Computed values

Compound  Symmetry  System  Functional  Remark  Density of states within about 0.2 eV of the Fermi level [states/eV per atom]
ScAgZnAl  F-43m  (110) surface, 4.5 Å film  PBEsol  -  0.986
Zr3TaC2N2  No. 166  (11-20) face, 6.4 Å thick layer  HSE06  doubtful  0.339